DFT results

HSE06 hybrid DFT gives a substitutional tantalum impurity at the hafnium site neighboring a substitutional yttrium impurity at the hafnium site in orthorhombic HfO2 (space group Pca21) a total magnetisation (charge state +1) of 1 Bohr magnetons, a total magnetisation (charge state 0) of 0 Bohr magnetons and a total magnetisation (charge state -1) of 1 Bohr magnetons.